First-principles data

[HSE06 (VASP)] O2 on clean Au(111) under +4% strain: O2 dissociation barrier = 1.9 eV, O2 dissociative adsorption energy = 0.127 eV, work function before O2 arrives = 5.19 eV
[the mean of r2SCAN and BEEF-vdW] O2 on an initially clean platinum (111) face: O2 dissociation barrier = 0.00 eV, O2 dissociative adsorption energy = -1.98 eV, work function before O2 arrives = 5.77 eV